Relaxed structures from a DFT study of Al(dmap) adsorbed on Al/Ni-terminated NiAl(110) precovered with 3.2 Al(CH3) per nm²

They can include metastable forms and reference structures, such as a clean host or a free molecule. Learned potentials proposed many of the starting structures, and made any amorphous part.

A slab (Al36C8H21NNi32O), relaxed in rev-vdW-DF2 with the first 32 atoms held:
99
Lattice="9.9787 0 0 -3.3262 9.408 0 0 0 25" pbc="T T F"
Ni 0 0 6
Al 2.495 0 6
Ni 4.989 0 6
Al 7.484 0 6
Al -0.832 2.352 6
Ni 1.663 2.352 6
Al 4.158 2.352 6
Ni 6.652 2.352 6
Ni -1.663 4.704 6
Al 0.832 4.704 6
Ni 3.326 4.704 6
Al 5.821 4.704 6
Al -2.495 7.056 6
Ni 0 7.056 6
Al 2.495 7.056 6
Ni 4.989 7.056 6
Al 0.832 1.176 8.037
Ni 3.326 1.176 8.037
Al 5.821 1.176 8.037
Ni 8.316 1.176 8.037
Ni 0 3.528 8.037
Al 2.495 3.528 8.037
Ni 4.989 3.528 8.037
Al 7.484 3.528 8.037
Al -0.832 5.88 8.037
Ni 1.663 5.88 8.037
Al 4.158 5.88 8.037
Ni 6.653 5.88 8.037
Ni -1.663 8.232 8.037
Al 0.832 8.232 8.037
Ni 3.326 8.232 8.037
Al 5.821 8.232 8.037
Al 7.471 0.001 10.029
Al 4.161 2.344 10.018
Ni 3.315 4.698 10.041
Al 2.504 7.05 10.042
Ni 5.003 7.063 10.049
Ni 1.65 9.401 10.034
Ni -0.007 0.025 10.062
Ni 1.657 2.341 10.087
Al -0.825 2.393 10.074
Ni 6.679 2.382 10.086
Al 0.817 4.676 10.071
Al 5.813 4.713 10.05
Ni 8.291 4.716 10.091
Ni 0.003 7.028 10.066
Al -2.479 7.093 10.077
Al -0.839 9.376 10.072
Ni 4.958 3.509 11.931
Ni 3.381 1.164 11.995
Ni 8.297 1.191 11.97
Ni 1.723 5.835 12.012
Ni 6.588 5.942 12.006
Ni 3.339 8.23 11.964
Al 0.836 1.163 12.111
Al 5.823 1.157 12.119
Al 2.552 3.472 12.146
Al -0.831 5.876 12.081
Al 0.903 8.161 12.116
Al 5.779 8.288 12.129
Ni 0.006 3.497 12.208
Al 4.161 5.876 12.178
Al 7.341 3.646 12.349
Ni -1.636 8.266 12.258
Al 2.679 0.146 13.974
Al 8.994 2.243 13.96
Al 0.866 4.852 13.972
Al 7.476 6.886 13.97
O 7.524 3.319 14.334
H 6.152 1.809 14.744
H 4.929 3.962 14.832
H 3.971 9.332 15.049
H 5.654 8.808 15.233
C 6.61 2.689 15.25
C 5.5 3.612 15.706
C 4.851 9.39 15.703
N 8.624 1.394 15.846
H 4.299 0.191 15.929
C 3.21 0.37 15.878
C 1.086 5.091 15.93
C 7.351 6.724 15.948
H 1.375 6.132 16.147
H 3.031 1.4 16.224
H 5.901 4.481 16.243
H 0.618 0.808 16.319
H 1.887 4.436 16.313
H 7.881 5.812 16.269
H 6.306 6.64 16.284
C 7.503 2.222 16.394
H 4.812 3.065 16.371
H 0.165 4.879 16.498
H -2.167 7.574 16.472
H -0.595 9.082 16.583
C -0.174 1.438 16.742
H 4.621 8.973 16.699
H 0.194 2.469 16.823
H 7.941 3.111 16.875
H 6.947 1.643 17.152
H 9.539 1.06 17.744

A slab (Al36C8H21NNi32O), relaxed in rev-vdW-DF2 with the first 32 atoms held:
99
Lattice="9.9787 0 0 -3.3262 9.408 0 0 0 25" pbc="T T F"
Ni 0 0 6
Al 2.495 0 6
Ni 4.989 0 6
Al 7.484 0 6
Al -0.832 2.352 6
Ni 1.663 2.352 6
Al 4.158 2.352 6
Ni 6.652 2.352 6
Ni -1.663 4.704 6
Al 0.832 4.704 6
Ni 3.326 4.704 6
Al 5.821 4.704 6
Al -2.495 7.056 6
Ni 0 7.056 6
Al 2.495 7.056 6
Ni 4.989 7.056 6
Al 0.832 1.176 8.037
Ni 3.326 1.176 8.037
Al 5.821 1.176 8.037
Ni 8.316 1.176 8.037
Ni 0 3.528 8.037
Al 2.495 3.528 8.037
Ni 4.989 3.528 8.037
Al 7.484 3.528 8.037
Al -0.832 5.88 8.037
Ni 1.663 5.88 8.037
Al 4.158 5.88 8.037
Ni 6.653 5.88 8.037
Ni -1.663 8.232 8.037
Al 0.832 8.232 8.037
Ni 3.326 8.232 8.037
Al 5.821 8.232 8.037
Ni 0.005 0.004 10.029
Ni 4.991 0 10.034
Al 7.493 0.008 10.036
Al 4.163 2.337 10.037
Al -0.819 2.362 10.043
Ni 6.661 2.37 10.041
Ni 3.34 4.675 10.049
Al 2.505 7.032 10.045
Ni 1.682 2.328 10.067
Ni -1.659 4.723 10.089
Al 0.836 4.681 10.062
Al 5.831 4.723 10.082
Ni -0.023 7.03 10.074
Al -2.481 7.065 10.145
Ni 5.021 7.056 10.055
Al -0.83 9.371 10.085
Ni 3.347 8.247 11.945
Ni 3.395 1.15 12.036
Ni 8.343 1.188 12.018
Ni 4.948 3.483 12.012
Ni 1.676 5.825 11.985
Al 0.873 1.129 12.08
Al 5.858 1.185 12.145
Ni 0.032 3.476 12.076
Al 7.48 3.525 12.074
Al 4.108 5.907 12.127
Al 0.934 8.168 12.071
Al 5.803 8.281 12.101
Al 2.506 3.496 12.213
Al -0.786 5.825 12.209
Ni 6.605 5.872 12.231
Ni -1.485 8.259 12.324
Al 9.125 2.32 13.956
Al 5.731 4.513 13.966
Al 2.803 0.148 14.105
Al 7.353 7.159 14.061
H 2.539 8.157 14.641
H 5.961 0.497 14.971
O 1.906 0.951 15.394
H 0.637 6.88 15.405
C 2.312 8.939 15.381
N 0.856 8.969 15.657
C 8.739 2.274 15.889
C 5.519 4.307 15.919
H 5.739 7.273 16.041
C 6.826 7.44 15.957
H 7.652 2.227 16.058
H 5.28 3.267 16.179
C 0.454 7.639 16.179
H -2.951 8.485 16.237
H 9.202 1.384 16.342
H 4.445 1.527 16.301
H 4.693 4.94 16.284
H 2.868 8.737 16.315
H -0.855 3.168 16.404
H -0.61 7.642 16.44
H 6.429 4.589 16.468
C 3.909 0.633 16.653
C 2.415 0.959 16.712
H 7.313 6.772 16.683
H 2.639 3.108 16.759
H 1.047 7.395 17.079
H 1.892 0.183 17.312
C 2.196 2.313 17.379
H 1.124 2.513 17.491
H 4.316 0.347 17.641
H 2.662 2.34 18.377

A slab (Al36C8H21NNi32O), relaxed in rev-vdW-DF2 with the first 32 atoms held:
99
Lattice="9.9787 0 0 -3.3262 9.408 0 0 0 25" pbc="T T F"
Ni 0 0 6
Al 2.495 0 6
Ni 4.989 0 6
Al 7.484 0 6
Al -0.832 2.352 6
Ni 1.663 2.352 6
Al 4.158 2.352 6
Ni 6.652 2.352 6
Ni -1.663 4.704 6
Al 0.832 4.704 6
Ni 3.326 4.704 6
Al 5.821 4.704 6
Al -2.495 7.056 6
Ni 0 7.056 6
Al 2.495 7.056 6
Ni 4.989 7.056 6
Al 0.832 1.176 8.037
Ni 3.326 1.176 8.037
Al 5.821 1.176 8.037
Ni 8.316 1.176 8.037
Ni 0 3.528 8.037
Al 2.495 3.528 8.037
Ni 4.989 3.528 8.037
Al 7.484 3.528 8.037
Al -0.832 5.88 8.037
Ni 1.663 5.88 8.037
Al 4.158 5.88 8.037
Ni 6.653 5.88 8.037
Ni -1.663 8.232 8.037
Al 0.832 8.232 8.037
Ni 3.326 8.232 8.037
Al 5.821 8.232 8.037
Ni 5 0.004 10.04
Al 4.155 2.36 10.024
Al 0.848 4.702 10.029
Ni 3.342 4.711 10.039
Al 2.483 7.055 10.041
Al -0.824 9.399 10.048
Al 7.5 0.029 10.068
Ni 1.64 2.322 10.085
Al 9.144 2.311 10.073
Ni 6.662 2.365 10.08
Ni -1.651 4.679 10.064
Al 5.831 4.735 10.075
Ni -0.015 7.048 10.051
Al 7.469 7.019 10.076
Ni 4.984 7.08 10.066
Ni -3.301 9.396 10.086
Ni 3.347 1.188 11.935
Ni 0.037 3.503 11.972
Ni 4.933 3.547 12.006
Ni 1.654 5.875 11.971
Ni -1.591 8.172 12.005
Ni 3.264 8.268 11.999
Al 5.764 1.235 12.129
Al 2.493 3.54 12.129
Al 7.485 3.536 12.099
Al -0.784 5.819 12.136
Al 4.094 5.945 12.134
Al 5.812 8.237 12.072
Ni 8.317 1.213 12.211
Al 0.833 8.232 12.175
Ni 6.642 5.854 12.256
Al 0.969 1.04 12.383
Al -0.66 2.503 13.959
Al 5.703 4.542 13.978
Al -2.497 7.248 13.963
Al 4.088 9.257 13.958
O 0.689 1.318 14.403
H 3.409 1.88 14.689
H 0.17 5.306 15.093
H 3.073 0.207 15.175
H 1.756 3.687 15.267
C 2.931 1.258 15.462
C 1.454 1.573 15.596
H -1.492 5.056 15.702
N -0.246 3.358 15.804
C 5.378 4.272 15.92
C -0.435 4.824 15.875
C -2.454 7.538 15.929
C 3.762 9.017 15.901
C 1.205 3.034 15.964
H 3.161 8.104 16.046
H 5.289 3.197 16.146
H 4.419 4.747 16.191
H 6.918 8.429 16.15
H 6.512 0.455 16.312
H -1.436 7.723 16.308
H 1.036 0.923 16.387
H 3.436 1.432 16.427
H 7.088 6.705 16.5
H 4.681 8.904 16.497
H 6.148 4.703 16.579
H 7.857 2.969 16.7
H 9.01 1.613 16.793
C 8.911 2.703 16.854
H -0.136 5.198 16.87
H 1.526 3.259 16.998
H -0.747 3.045 17.853

A slab (Al36C8H21NNi32O), relaxed in rev-vdW-DF2 with the first 32 atoms held:
99
Lattice="9.9787 0 0 -3.3262 9.408 0 0 0 25" pbc="T T F"
Ni 0 0 6
Al 2.495 0 6
Ni 4.989 0 6
Al 7.484 0 6
Al -0.832 2.352 6
Ni 1.663 2.352 6
Al 4.158 2.352 6
Ni 6.652 2.352 6
Ni -1.663 4.704 6
Al 0.832 4.704 6
Ni 3.326 4.704 6
Al 5.821 4.704 6
Al -2.495 7.056 6
Ni 0 7.056 6
Al 2.495 7.056 6
Ni 4.989 7.056 6
Al 0.832 1.176 8.037
Ni 3.326 1.176 8.037
Al 5.821 1.176 8.037
Ni 8.316 1.176 8.037
Ni 0 3.528 8.037
Al 2.495 3.528 8.037
Ni 4.989 3.528 8.037
Al 7.484 3.528 8.037
Al -0.832 5.88 8.037
Ni 1.663 5.88 8.037
Al 4.158 5.88 8.037
Ni 6.653 5.88 8.037
Ni -1.663 8.232 8.037
Al 0.832 8.232 8.037
Ni 3.326 8.232 8.037
Al 5.821 8.232 8.037
Al -0.829 9.404 10.035
Al 4.171 9.404 10.046
Ni 4.997 0.002 10.058
Ni 9.973 0.002 10.063
Al -0.822 2.346 10.084
Ni 6.67 2.345 10.069
Ni 1.673 2.354 10.054
Al 4.173 2.37 10.071
Al 0.821 4.701 10.053
Ni 3.321 4.714 10.073
Al 5.805 4.675 10.087
Ni 8.306 4.691 10.06
Ni 4.992 7.035 10.061
Al -2.489 7.05 10.054
Ni 0.01 7.055 10.056
Al 2.501 7.067 10.057
Ni 3.322 1.13 12.011
Ni 1.622 5.918 12.016
Ni 6.639 5.852 12.036
Ni -1.638 8.267 11.974
Ni 3.379 8.257 12.023
Ni 8.319 1.093 12.095
Al 5.821 1.181 12.075
Al 2.501 3.525 12.079
Al 7.56 3.467 12.138
Ni 0.028 3.556 12.074
Al -0.903 5.92 12.132
Al 5.883 8.165 12.116
Al 0.85 1.189 12.155
Al 4.095 5.908 12.167
Al 0.847 8.24 12.206
Ni 4.999 3.52 12.251
Al 0.908 4.781 13.934
Al 7.48 0.025 14.049
Al 4.008 2.199 13.984
Al 5.953 4.768 13.998
H -2.886 8.517 14.883
H 0.308 1.508 14.958
O 2.917 9.035 15.243
N 8.81 0.204 15.736
H 8.892 2.323 15.704
H 5.881 7.524 15.737
C -0.403 1.468 15.796
C 6.433 8.472 15.763
C 3.69 2.11 15.931
C 0.866 4.968 15.9
C 6.252 4.809 15.957
H 3.2 1.159 16.193
H -0.029 5.537 16.2
H 1.75 5.532 16.24
H 7.087 5.476 16.226
H 3.046 2.941 16.26
H 6.508 3.796 16.309
H 0.851 4.007 16.435
H 3.741 7.561 16.442
H 4.635 2.173 16.491
H 5.357 5.127 16.517
C 3.374 8.611 16.513
H 0.152 1.53 16.749
H -2.935 8.511 16.683
C 7.864 0.12 16.887
H 7.457 1.13 17.056
H 1.42 8.03 17.203
C 2.26 8.651 17.546
H 5.221 0.271 17.684
H 5.076 9.205 17.796
H 2.607 8.262 18.515

A slab (Al36C8H21NNi32O), relaxed in rev-vdW-DF2 with the first 32 atoms held:
99
Lattice="9.9787 0 0 -3.3262 9.408 0 0 0 25" pbc="T T F"
Ni 0 0 6
Al 2.495 0 6
Ni 4.989 0 6
Al 7.484 0 6
Al -0.832 2.352 6
Ni 1.663 2.352 6
Al 4.158 2.352 6
Ni 6.652 2.352 6
Ni -1.663 4.704 6
Al 0.832 4.704 6
Ni 3.326 4.704 6
Al 5.821 4.704 6
Al -2.495 7.056 6
Ni 0 7.056 6
Al 2.495 7.056 6
Ni 4.989 7.056 6
Al 0.832 1.176 8.037
Ni 3.326 1.176 8.037
Al 5.821 1.176 8.037
Ni 8.316 1.176 8.037
Ni 0 3.528 8.037
Al 2.495 3.528 8.037
Ni 4.989 3.528 8.037
Al 7.484 3.528 8.037
Al -0.832 5.88 8.037
Ni 1.663 5.88 8.037
Al 4.158 5.88 8.037
Ni 6.653 5.88 8.037
Ni -1.663 8.232 8.037
Al 0.832 8.232 8.037
Ni 3.326 8.232 8.037
Al 5.821 8.232 8.037
Al 2.477 0 10.049
Al 4.156 2.364 10.047
Al 0.837 4.711 10.011
Ni 3.333 4.712 10.049
Al 5.829 4.692 10.049
Al -2.489 7.06 10.048
Ni -0.006 0.014 10.097
Ni 4.973 0.004 10.082
Ni 1.651 2.332 10.099
Ni 6.652 2.332 10.063
Al 9.143 2.353 10.056
Ni -1.664 4.71 10.05
Ni -0.001 7.072 10.081
Al 2.509 7.074 10.07
Ni 5.005 7.052 10.07
Al 4.136 9.374 10.071
Ni 0.03 3.608 11.94
Ni 3.293 1.172 11.993
Ni 8.262 1.151 12.002
Ni 1.625 5.849 11.994
Ni 6.7 5.836 12.027
Ni -1.646 8.24 12.033
Al 5.754 1.217 12.146
Ni 5.003 3.538 12.052
Al 7.554 3.472 12.132
Al 2.517 3.556 12.145
Al 4.164 5.879 12.071
Al 0.839 8.228 12.127
Al 5.881 8.179 12.129
Al -0.827 5.891 12.193
Al 0.686 1.291 12.314
Ni 3.313 8.231 12.252
Al 2.431 0.011 13.904
Al 5.821 4.741 13.923
Al 7.595 0.094 13.977
Al 2.449 6.818 13.964
O 1.008 1.135 14.288
H -0.108 3.591 14.817
H 2.201 2.742 14.867
C 1.382 2.109 15.28
H 4.366 1.75 15.505
H 4.985 0.084 15.565
C 0.226 3 15.685
N 2.906 0.264 15.917
C 5.978 4.692 15.899
C 2.384 6.352 15.899
C 7.809 0.186 15.95
C 4.289 0.791 16.037
H -0.62 2.404 16.052
H 3.244 5.701 16.13
H 1.47 5.776 16.118
H 8.881 0.089 16.186
H 6.951 4.256 16.182
H 0.176 7.666 16.225
H 5.927 5.708 16.325
H 7.46 1.146 16.366
C 1.914 1.264 16.435
H 5.187 4.089 16.374
H 0.547 3.694 16.478
H -1.558 7.985 16.512
H 3.955 8.781 16.471
H 2.43 7.206 16.592
C -0.542 8.382 16.641
H 1.07 0.71 16.872
H 4.556 0.922 17.1
H 2.379 1.879 17.224
H -0.335 8.524 17.716

A slab (Al35C3H9Ni32), relaxed in rev-vdW-DF2 with the first 32 atoms held:
79
Lattice="9.9787 0 0 -3.3262 9.408 0 0 0 25" pbc="T T F"
Ni 0 0 6
Al 2.495 0 6
Ni 4.989 0 6
Al 7.484 0 6
Al -0.832 2.352 6
Ni 1.663 2.352 6
Al 4.158 2.352 6
Ni 6.652 2.352 6
Ni -1.663 4.704 6
Al 0.832 4.704 6
Ni 3.326 4.704 6
Al 5.821 4.704 6
Al -2.495 7.056 6
Ni 0 7.056 6
Al 2.495 7.056 6
Ni 4.989 7.056 6
Al 0.832 1.176 8.037
Ni 3.326 1.176 8.037
Al 5.821 1.176 8.037
Ni 8.316 1.176 8.037
Ni 0 3.528 8.037
Al 2.495 3.528 8.037
Ni 4.989 3.528 8.037
Al 7.484 3.528 8.037
Al -0.832 5.88 8.037
Ni 1.663 5.88 8.037
Al 4.158 5.88 8.037
Ni 6.653 5.88 8.037
Ni -1.663 8.232 8.037
Al 0.832 8.232 8.037
Ni 3.326 8.232 8.037
Al 5.821 8.232 8.037
Ni 6.652 2.36 10.05
Al 0.838 4.695 10.045
Al 5.82 4.702 10.048
Ni 5.001 7.052 10.048
Ni 1.643 9.403 10.046
Ni 0.003 0.005 10.059
Al 7.475 0.003 10.056
Ni 1.671 2.339 10.055
Al 4.168 2.349 10.055
Al -0.835 2.362 10.057
Ni -1.662 4.721 10.051
Ni 3.326 4.7 10.053
Ni 0.006 7.047 10.056
Al -2.488 7.085 10.084
Al 2.503 7.051 10.054
Al -0.849 9.383 10.087
Ni 3.352 1.148 12.021
Ni 8.271 1.207 11.979
Ni 5.025 3.528 11.98
Ni 0.016 3.552 12.033
Ni 1.698 5.828 12.031
Ni 6.61 5.882 12.014
Ni 3.324 8.231 11.977
Al 0.768 1.229 12.136
Al 2.562 3.464 12.139
Al -0.842 5.9 12.074
Al 0.877 8.17 12.135
Al 5.759 8.282 12.144
Al 5.812 1.165 12.18
Al 7.498 3.562 12.186
Al 4.163 5.879 12.193
Ni -1.701 8.278 12.26
Al 0.792 4.738 13.942
Al 2.585 0.154 14.003
Al 7.414 6.884 13.991
C 2.744 0.384 15.947
C 0.834 4.714 15.903
C 7.253 6.661 15.936
H 3.23 1.342 16.183
H 6.916 5.641 16.179
H 1.574 3.981 16.262
H -0.147 4.438 16.319
H 1.114 5.7 16.304
H 6.511 7.367 16.343
H 1.758 0.365 16.436
H 0.027 8.987 16.387
H -1.771 6.842 16.453
